Task: estimate the r2SCAN+rVV10 result for a SrSe(100)/YOF(0001) junction.
Answer: work of separation 0.415 J/m², shortest distance across 2.52 Å and interface dipole 0.191 eV

Q: What does r2SCAN+rVV10 give for a LaPb3(110)/Al(110) junction?
A: The work of separation is 1.49 J/m², the shortest distance across is 2.82 Å and the contact potential is -0.915 eV.

Task: estimate the r2SCAN+rVV10 result for a cubic ZnS(111)B/Er2O2Se(0001) junction, lattice match 2.
Answer: work of separation 1.09 J/m², shortest distance across 1.86 Å and interface dipole -0.233 eV

Q: What does r2SCAN+rVV10 give for a CsCl(110)/ZnO(11-20) junction?
A: The work of separation is 0.475 J/m², the shortest distance across is 2.45 Å and the interface dipole is -1.08 eV.

Q: What does r2SCAN+rVV10 give for a Ti2InN(0001)/AuSn(0001) junction, lattice match 2?
A: The work of separation is 3.61 J/m², the shortest distance across is 2.68 Å and the contact potential is 0.433 eV.

Q: What does r2SCAN+rVV10 give for Fm-3m Au(111) on P-3m1 BaMg2P2(0001) (remark: this method failed a lab check: work of separation)?
A: The work of separation is 1.42 J/m².

Q: What does r2SCAN+rVV10 give for Cd(0001) on Si-terminated La2SiO5(010) (remark: this method failed a lab check: a work of adhesion's change between two substrates)?
A: The work of separation is 0.520 J/m², the work of adhesion (at most twice the metal's surface energy) is 0.519 J/m² and the contact angle is 82.6 degrees.

Task: estimate the r2SCAN+rVV10 result for an Ag(100)/Al(100) junction, lattice match 4.
Answer: work of separation 2.06 J/m², shortest distance across 2.56 Å and contact potential -0.0868 eV

Q: What does r2SCAN+rVV10 give for Pmn21 AgCd2GaS4(100) on I41/amd TbVO4(100)?
A: The work of separation is 0.567 J/m², the shortest distance across is 2.28 Å and the interface dipole is 0.132 eV.

Q: What does r2SCAN+rVV10 give for a Ta(110)/LaGaO3(001) junction, lattice match 2 (remark: this method failed a lab check: work of separation)?
A: The work of separation is 2.87 J/m².

Q: What does r2SCAN+rVV10 give for a hexagonal MoS2(0001)/Bi2MoO6(100) junction?
A: The work of separation is 0.341 J/m², the shortest distance across is 2.92 Å and the interface dipole is -0.325 eV.

Q: What does r2SCAN+rVV10 give for a LuNbO4(010)/PbF2(111) junction?
A: The work of separation is 0.964 J/m², the shortest distance across is 2.17 Å and the interface dipole is 1.43 eV.

Q: What does r2SCAN+rVV10 give for a RuP2(010)/cubic LaAlO3(110) junction?
A: The work of separation is 1.54 J/m², the shortest distance across is 2.24 Å and the interface dipole is 0.569 eV.

Task: estimate the r2SCAN+rVV10 result for P4/nmm BiOF(001) on P-6m2 GaSe(0001).
Answer: work of separation 0.274 J/m², shortest distance across 3.03 Å and interface dipole 0.113 eV

Q: What does r2SCAN+rVV10 give for a Si(100)/GaSb(100) junction?
A: The work of separation is 1.61 J/m², the shortest distance across is 2.38 Å and the interface dipole is 0.530 eV.

Q: What does r2SCAN+rVV10 give for a ZrAl3(101)/InVO4(001) junction, lattice match 2 (remark: this method failed a lab check: work of separation)?
A: The work of separation is 2.51 J/m².

Task: estimate the r2SCAN+rVV10 result for a PtF4(110)/AlAs(110) junction.
Answer: work of separation 4.19 J/m², shortest distance across 1.66 Å and interface dipole 2.84 eV

Task: estimate the r2SCAN+rVV10 result for an OsP2(101)/Ge(100) junction.
Answer: work of separation 2.16 J/m², shortest distance across 2.55 Å and interface dipole 0.104 eV

Task: estimate the r2SCAN+rVV10 result for P4/nmm BaZrN2(001) on Pnma Sr2Si(001).
Answer: work of separation 0.852 J/m², shortest distance across 2.55 Å and interface dipole -1.34 eV

Task: estimate the r2SCAN+rVV10 result for an In(001)/PbPo(100) junction (remark: this method failed a lab check: work of separation).
Answer: work of separation 0.590 J/m²

Task: estimate the r2SCAN+rVV10 result for a V(111)/InSe(0001) (P-6m2) junction (remark: this method failed a lab check: work of separation).
Answer: work of separation 2.76 J/m²

Q: What does r2SCAN+rVV10 give for a MgAl2Se4(0001)/SnO2(100) junction?
A: The work of separation is 0.303 J/m², the shortest distance across is 3.12 Å and the interface dipole is -1.21 eV.

Q: What does r2SCAN+rVV10 give for an AuSn4(001)/ScAlN2(100) [wurtzite (11-20)] junction (remark: this method failed a lab check: work of separation)?
A: The work of separation is 1.08 J/m².

Q: What does r2SCAN+rVV10 give for a BP(111)B/BaCO3(001) junction?
A: The work of separation is 0.652 J/m², the shortest distance across is 1.41 Å and the interface dipole is 2.61 eV.

Task: estimate the r2SCAN+rVV10 result for an AlGaAs2(100) [zincblende (110)]/MgO(100) junction.
Answer: work of separation 0.559 J/m², shortest distance across 1.89 Å and interface dipole 2.39 eV

Task: estimate the r2SCAN+rVV10 result for a W5Si3(110)/Tl(0001) junction.
Answer: work of separation 1.93 J/m², shortest distance across 2.91 Å and contact potential 1.04 eV

Q: What does r2SCAN+rVV10 give for a ZrSiSe(001)/Ba2HfS4(001) junction (remark: this method failed a lab check: work of separation)?
A: The work of separation is 0.437 J/m².

Q: What does r2SCAN+rVV10 give for a ZnSe(110)/BaSnO3(100) junction, lattice match 3?
A: The work of separation is 0.749 J/m², the shortest distance across is 1.99 Å and the interface dipole is 0.838 eV.

Task: estimate the r2SCAN+rVV10 result for Na(110) on Ta2C(01−11).
Answer: work of separation 1.18 J/m², work of adhesion (at most twice the metal's surface energy) 0.526 J/m², contact angle 0 degrees and spacing 2.67 Å

Q: What does r2SCAN+rVV10 give for a Pt(111)/CaO2(001) junction (remark: this method failed a lab check: work of separation)?
A: The work of separation is 0.724 J/m².

Q: What does r2SCAN+rVV10 give for Pa-3 PdAs2(100) on P4/nmm LaOF(001), fit 3 (remark: this method failed a lab check: work of separation)?
A: The work of separation is 0.706 J/m².

Task: estimate the r2SCAN+rVV10 result for Im-3m Ta(110) on F-43m ScAuSn(110) (remark: this method failed a lab check: work of separation).
Answer: work of separation 3.68 J/m²